First-principles data

When BaN6 in Fddd is calculated with DFT (LDA) (remark: doubtful: it includes the strain energy of another functional's geometry), the E_f is -0.44 eV/atom. In experiments on BaN6 (P21/m), the formation enthalpy is -22 kJ/mol. When LiSb3O4Br2 in Amm2, #38 is calculated with SevenNet-l3i5+D3(BJ) (machine-learned potential), the E_f is -1.44 eV/atom. When hexagonal BN is calculated with rVV10, the E_f is -1.32 eV/atom. Experiment gives it a formation enthalpy of -251 kJ/mol (hexagonal (h-BN), 298 K). We ran DFT (LDA) on PbFCl-type LaSeF in P4/nmm, #129 and found that its E_f is -3.14 eV/atom. When Ta5WLi4 in Cmmm, #65 is calculated with r2SCAN+D3(BJ), the E_f is 0.37 eV/atom. We ran mBEEF on V2Cu3Pd3 in C222, #21 (remark: not the ground state; doubtful: it includes the strain energy of another functional's geometry) and found that its E_f is -0.21 eV/atom. We ran DFT-r2SCAN on Ni5Au in P4/mmm, #123 and found that its E_f is 0.10 eV/atom. We ran DFT-PBEsol on ScSbS2 in C2/c and found that its E_f is -1.21 eV/atom.